{"formula": "Pt/Re/Rh(111) under −1% strain at 150 °C", "xc": "PBE", "d-band centre [eV]": -3.20, "lowest exchange energy with the second layer [eV]": 0.29, "CO adsorption energy [eV]": -1.44, "M-CO stretch of atop CO [cm⁻¹]": 503, "C-O stretch of atop CO [cm⁻¹]": 2068}
{"formula": "MgCo2Ge2", "sg": "I4/mmm", "xc": "DFT (r2SCAN)", "volume [Å³/atom]": 14.7}
{"formula": "HgTh(AsO4)2", "sg": "I-4", "xc": "hybrid DFT (HSE06)", "calculated band gap [eV]": 3.91}
{"formula": "Pd2CuAg7", "sg": "Pm", "xc": "DFT (r2SCAN)", "volume [Å³/atom]": 16.2}
{"formula": "Zr3Bi2H4", "sg": "I4/mmm", "xc": "r2SCAN+rVV10", "volume [Å³/atom]": 14.4}
{"formula": "SrTh4N5", "sg": "P4/nmm", "xc": "r2SCAN+rVV10", "magnetic moment [μB/atom]": 0.00}
{"formula": "Y2ZrSb2", "sg": "I4/mmm", "xc": "r2SCAN+rVV10", "density [g/cm³]": 6.32, "energy above competing phases [meV/atom]": 19, "cohesive energy [eV/atom]": 5.17, "states at Fermi level [per eV per atom]": 0.52}
{"formula": "In3SnCl5", "sg": "Pc", "xc": "r2SCAN+rVV10", "magnetic moment [μB/atom]": 0.00}
{"formula": "AlN: AlN with 1 C and 2 O added, and 2 N removed, in charge state −2, structure 11a5a7", "xc": "PBEsol", "energy from the start [eV]": -0.35}
{"formula": "Rb3Au7", "sg": "Cmmm", "case": "(110) surface", "xc": "DFT-PBE", "surface energy [J/m2]": 0.32}
{"formula": "(110)-oriented ScPt2Al surface", "sg": "Fm-3m", "xc": "DFT (r2SCAN)", "work function [eV]": 4.10}
{"formula": "HfO2: polar orthorhombic HfO2 with 1 N, 1 Y and 1 H added, and 1 Hf and 1 O removed, in charge state −1, structure 5f472d", "xc": "PBEsol", "energy from the start [eV]": -0.99}